Calculated properties

Compound & Space group & System & Theory & Remark & Surface energy σ [J/m2] \\
\hline
Ga3Al4SbAs6 & C2 & (211) surface & r2SCAN & may be polar & 0.8 \\
(112)-oriented BiZrTh surface & I4/mmm & - & r2SCAN+rVV10 & - & 1.4 \\
(111̄)-oriented TiPr₂N₃ surface & C2/c & - & r2SCAN & - & 1.3 \\
(021)-oriented Bi₃Ag surface & Imm2 & - & r2SCAN+rVV10 & - & 0.5 \\